With r2SCAN+rVV10, we obtain for pyrrole adsorbed on diamond(100)-(2×1), with one H on each dimer atom (coverage 0.99 × 10¹⁴ cm⁻², molecular state) a Q_Bader(adsorbate), net of 0.01 e and a vacuum level shift ΔE_vac due to adsorption of 0.01 eV.

Calculations on CoCp2 adsorbed on bare RuAl(110) (coverage 1.00 × 10¹⁴ cm⁻², molecular state) with r2SCAN+rVV10 (remark: partly dissociated, with a bond stretched by over 18%; at best metastable, as a reacted form is lower in r2SCAN+rVV10) yield a Q_Bader(adsorbate), net of -1.13 e, a ΔΦ of -1.22 eV and an absolute value of the Hirshfeld magnetic moment on the adsorbate of 0.01 μ_B.

With r2SCAN+rVV10, we obtain for WF₆ adsorbed at the bare (100) facet of MgO (coverage 0.71 × 10¹⁴ cm⁻², molecular state) (remark: a bond of the surface opens) a Q_Bader(adsorbate), net of -0.53 e and a vacuum level shift ΔE_vac due to adsorption of 0.98 eV.

Calculations on CCHCHCHCHC* on Rh(111) with rev-vdW-DF2 yield an adsorbate net charge from Bader charge analysis of -0.63 e, a work function change upon adsorption at one adsorbate per 1.01 nm² of -0.77 eV and a highest harmonic vibrational frequency of the adsorbate of 3038 1/cm.

Calculations on NH2 adsorbed on fluorinated monoclinic HfO2(-111), with 18.3 F per nm² (coverage 0.76 per nm², intact) with r2SCAN+rVV10 (remark: the surface is metastable, as it has a lower form; a bond of the surface opens) yield a Q_Bader(adsorbate), net of 0.09 e, a vacuum level shift ΔE_vac due to adsorption of -0.49 eV and an absolute value of the Hirshfeld magnetic moment on the adsorbate of 0.90 μ_B.

With r2SCAN+rVV10, we obtain for NO adsorbed on TiN(111), with a full layer of O in the places of the next N, and H on one O in three (coverage 1.08 per nm², intact) (remark: an idealized termination; a bond of the surface opens) a Q_Bader(adsorbate), net of -1.55 e, a ΔΦ of 0.51 eV and an absolute value of the Hirshfeld magnetic moment on the adsorbate of 0.00 μ_B.

With r2SCAN+rVV10, we obtain for HfCl4 adsorbed on bare Ti(0001) (coverage 0.84 per nm², intact) (remark: may include a change of the slab's magnetic state; the slab's magnetism is unchecked; the slab's magnetism is probably much exaggerated; at best metastable, as a reacted form is lower in r2SCAN+rVV10; some Bader basins are ill defined) a Q_Bader(adsorbate), net of -2.13 e.

Calculations on BuNH2 adsorbed on amorphous Al2O3 with 7.2 OH per nm² (coverage 0.90 × 10¹⁴ cm⁻², molecular state) with r2SCAN+rVV10 (remark: one small patch, and a learned potential made the glass; the surface is metastable, as it has a lower form) yield a Q_Bader(adsorbate), net of 0.03 e and a vacuum level shift ΔE_vac due to adsorption of -0.74 eV.